Computed values

At the G0W0@r²SCAN (with r²SCAN's spin-orbit coupling added) level, Zn3TeS2 (Cmc21) shows a calculated spin-orbit-corrected G0W0 minimum direct gap of 3.09 eV and a calculated difference between the direct and fundamental band gaps (G0W0+SOC) of 0.00 eV.

At the G0W0@r²SCAN (with r²SCAN's spin-orbit coupling added) level, MgZn₂S₃ (Cmc2₁) shows a calculated spin-orbit-corrected G0W0 minimum direct gap of 4.33 eV and a calculated difference between the direct and fundamental band gaps (G0W0+SOC) of 0.00 eV.

According to G0W0@r²SCAN (with r²SCAN's spin-orbit coupling added), Tl₂HfSeS₂ (P2₁/m) has a calculated spin-orbit-corrected G0W0 minimum direct gap of 1.71 eV and a calculated difference between the direct and fundamental band gaps (G0W0+SOC) of 0.39 eV.

At the G0W0@r²SCAN (with r²SCAN's spin-orbit coupling added) level, beta-rubidium carbonate shows a calculated spin-orbit-corrected G0W0 minimum direct gap of 6.67 eV and a calculated difference between the direct and fundamental band gaps (G0W0+SOC) of 0.00 eV.

According to G0W0@r²SCAN (with r²SCAN's spin-orbit coupling added), MgZn₂Se₃ (Cc) has a calculated spin-orbit-corrected G0W0 minimum direct gap of 3.21 eV and a calculated difference between the direct and fundamental band gaps (G0W0+SOC) of 0.00 eV.

According to G0W0@r²SCAN (with r²SCAN's spin-orbit coupling added), CuPt-ordered GaAs₀.₅P₀.₅ (R3m) has a calculated spin-orbit-corrected G0W0 minimum direct gap of 1.95 eV and a calculated difference between the direct and fundamental band gaps (G0W0+SOC) of 0.00 eV.

According to G0W0@r²SCAN (with r²SCAN's spin-orbit coupling added), Cs₂Li₂HfSe₄ (C222) has a calculated spin-orbit-corrected G0W0 minimum direct gap of 4.69 eV and a calculated difference between the direct and fundamental band gaps (G0W0+SOC) of 0.32 eV.

According to G0W0@r²SCAN (with r²SCAN's spin-orbit coupling added), potassium tetrachloroplumbate(II) (K₂PbCl₄) (Pbam) has a calculated spin-orbit-corrected G0W0 minimum direct gap of 5.68 eV and a calculated difference between the direct and fundamental band gaps (G0W0+SOC) of 0.39 eV.

According to G0W0@r²SCAN (with r²SCAN's spin-orbit coupling added), γ-gallium selenide has a calculated spin-orbit-corrected G0W0 minimum direct gap of 2.18 eV and a calculated difference between the direct and fundamental band gaps (G0W0+SOC) of 0.00 eV.

According to G0W0@r²SCAN (with r²SCAN's spin-orbit coupling added), Zn5SeS4 (I-4) has a calculated spin-orbit-corrected G0W0 minimum direct gap of 3.39 eV and a calculated difference between the direct and fundamental band gaps (G0W0+SOC) of 0.00 eV.

At the G0W0@r²SCAN (with r²SCAN's spin-orbit coupling added) level, SrWN3 (C2/c) shows a calculated spin-orbit-corrected G0W0 minimum direct gap of 2.57 eV and a calculated difference between the direct and fundamental band gaps (G0W0+SOC) of 0.15 eV.

According to G0W0@r²SCAN (with r²SCAN's spin-orbit coupling added), ordered ZnTe₀.₂₅Se₀.₇₅ (R3m) has a calculated spin-orbit-corrected G0W0 minimum direct gap of 1.55 eV and a calculated difference between the direct and fundamental band gaps (G0W0+SOC) of 0.00 eV.

At the G0W0@r²SCAN (with r²SCAN's spin-orbit coupling added) level, Ba₄Hf₃S₁₀ (I4/mmm) shows a calculated spin-orbit-corrected G0W0 minimum direct gap of 2.07 eV and a calculated difference between the direct and fundamental band gaps (G0W0+SOC) of 0.30 eV.

At the G0W0@r²SCAN (with r²SCAN's spin-orbit coupling added) level, GaGeS3 (P-31m) shows a calculated spin-orbit-corrected G0W0 minimum direct gap of 2.72 eV and a calculated difference between the direct and fundamental band gaps (G0W0+SOC) of 0.56 eV.

According to G0W0@r²SCAN (with r²SCAN's spin-orbit coupling added), Zn₃BeS₄ (I4̄2m) has a calculated spin-orbit-corrected G0W0 minimum direct gap of 4.39 eV and a calculated difference between the direct and fundamental band gaps (G0W0+SOC) of 0.00 eV.

According to G0W0@r²SCAN (with r²SCAN's spin-orbit coupling added), NaAgTe (Pnma) has a calculated spin-orbit-corrected G0W0 minimum direct gap of 1.29 eV and a calculated difference between the direct and fundamental band gaps (G0W0+SOC) of 0.00 eV.

At the G0W0@r²SCAN (with r²SCAN's spin-orbit coupling added) level, Ba₂SrMoO₆ (P2₁/c) shows a calculated spin-orbit-corrected G0W0 minimum direct gap of 4.08 eV and a calculated difference between the direct and fundamental band gaps (G0W0+SOC) of 0.06 eV.

According to G0W0@r²SCAN (with r²SCAN's spin-orbit coupling added), K₄CdO₃ (Cc) has a calculated spin-orbit-corrected G0W0 minimum direct gap of 3.20 eV and a calculated difference between the direct and fundamental band gaps (G0W0+SOC) of 0.00 eV.

According to G0W0@r²SCAN (with r²SCAN's spin-orbit coupling added), Hg₂SnSe₄ (I4̄) has a calculated spin-orbit-corrected G0W0 minimum direct gap of 0.97 eV and a calculated difference between the direct and fundamental band gaps (G0W0+SOC) of 0.00 eV.

At the G0W0@r²SCAN (with r²SCAN's spin-orbit coupling added) level, Tl₂HfO₃ (P2₁/m) shows a calculated spin-orbit-corrected G0W0 minimum direct gap of 2.76 eV and a calculated difference between the direct and fundamental band gaps (G0W0+SOC) of 0.36 eV.

According to G0W0@r²SCAN (with r²SCAN's spin-orbit coupling added), ordered Ga₀.₅Al₀.₅Sb (R3m) has a calculated spin-orbit-corrected G0W0 minimum direct gap of 0.88 eV and a calculated difference between the direct and fundamental band gaps (G0W0+SOC) of 0.00 eV.

At the G0W0@r²SCAN (with r²SCAN's spin-orbit coupling added) level, HfZr₂Se₆ (P3̄m1) shows a calculated spin-orbit-corrected G0W0 minimum direct gap of 1.89 eV and a calculated difference between the direct and fundamental band gaps (G0W0+SOC) of 0.76 eV.

At the G0W0@r²SCAN (with r²SCAN's spin-orbit coupling added) level, ordered GaSe₀.₅S₀.₅ (R3m) shows a calculated spin-orbit-corrected G0W0 minimum direct gap of 2.55 eV and a calculated difference between the direct and fundamental band gaps (G0W0+SOC) of 0.00 eV.

At the G0W0@r²SCAN (with r²SCAN's spin-orbit coupling added) level, ordered Cd₀.₂₅Zn₀.₇₅Se (P4̄3m) shows a calculated spin-orbit-corrected G0W0 minimum direct gap of 2.30 eV and a calculated difference between the direct and fundamental band gaps (G0W0+SOC) of 0.00 eV.